{"formula": "(100) intermetallic MgTi₂Pt₂ surface", "sg": "P4/mbm", "case": "11.3 Å thick film", "xc": "r²SCAN+SOC", "surface energy [J/m²]": 2.28}
{"formula": "FeCu2Al4", "sg": "R-3m", "case": "(0001) surface, 19.7 Å film", "xc": "PBEsol", "surface energy [J/m²]": 1.60}
{"formula": "(010) BaSbAs surface", "sg": "P2₁/m", "case": "10.7 Å thick film", "xc": "r2SCAN", "surface energy [J/m²]": 0.52}
{"formula": "SrCuNiF₆ (strontium copper nickel fluoride)", "sg": "C2", "case": "(100) face, 5.4 Å thick film", "xc": "r2SCAN", "surface energy [J/m²]": 0.46}
{"formula": "In6Ga2Bi", "sg": "C2/m", "case": "(110) surface, 8.5 Å film", "xc": "HSE06", "remark": "doubtful: it includes the strain energy of another functional's geometry", "surface energy [J/m²]": 0.35}
{"formula": "(010) ordered In₀.₆Al₀.₄P₀.₈As₀.₂ surface", "sg": "Imm2", "case": "8.1 Å thick film", "xc": "BEEF-vdW", "remark": "doubtful: it includes the strain energy of another functional's geometry", "surface energy [J/m²]": 0.73}
{"formula": "Cr2Pd6Ni", "sg": "Fmmm", "case": "(010) surface, 11.1 Å film", "xc": "HSE06", "remark": "not the ground state; doubtful: it includes the strain energy of another functional's geometry", "surface energy [J/m²]": 1.20}
{"formula": "Ti5Te4", "sg": "I4/m", "case": "(101) surface, 3.4 Å film", "xc": "PET-OMat-S (machine-learned potential)", "surface energy [J/m²]": 0.98}
{"formula": "(010) PtSeTe surface", "sg": "C2/m", "case": "8.0 Å thick film", "xc": "PBEsol", "surface energy [J/m²]": 0.93}
{"formula": "(010) Sc₂Ge₂Se₅ surface", "sg": "Cm", "case": "5.5 Å thick film", "xc": "r2SCAN", "surface energy [J/m²]": 0.20}
{"formula": "(110) intermetallic V₃Au₂ surface", "sg": "I4/mmm", "case": "8.6 Å thick film", "xc": "LDA", "remark": "doubtful: it includes the strain energy of another functional's geometry", "surface energy [J/m²]": 2.30}
{"formula": "(001) intermetallic TiV₃ surface", "sg": "Cmcm", "case": "6.3 Å thick film", "xc": "r2SCAN", "surface energy [J/m²]": 2.36}
{"formula": "(110) ordered Ta₀.₂Nb₀.₈Mo surface", "sg": "P4/mmm", "case": "6.8 Å thick film", "xc": "SevenNet-l3i5 (machine-learned potential)", "surface energy [J/m²]": 2.24}
{"formula": "SrAu6Ge", "sg": "R-3m", "case": "(11-20) surface, 17.1 Å film", "xc": "HSE06", "remark": "doubtful: it includes the strain energy of another functional's geometry", "surface energy [J/m²]": 0.73}
{"formula": "(100) intermetallic CaNi₂Ga₂ surface", "sg": "I4/mmm", "case": "8.1 Å thick film", "xc": "MACE-MPA-0 (machine-learned potential)", "surface energy [J/m²]": 0.98}
{"formula": "Bi2SSe2", "sg": "Pnma", "case": "(001) surface, 5.8 Å film", "xc": "PBEsol", "surface energy [J/m²]": 0.37}